First-principles data

| Formula | System | Method | Remark | Normalised weight w_O at the valence band edge | Normalised weight w_Zn at the valence band edge | Proportion of the conduction band edge derived from oxygen states | Proportion of the conduction band edge derived from zinc states | Proportion of the conduction band edge derived from magnesium states |
|---|---|---|---|---|---|---|---|---|
| coherent, periodic multilayer of rock-salt-type MgO and ZnO with layers parallel to (110) | 3 and 1 cation planes in turn, stress-free, space group Pmmm | r²SCAN+rVV10 | not checked against measurements | 0.70 | 0.29 | 0.44 | 0.37 | 0.19 |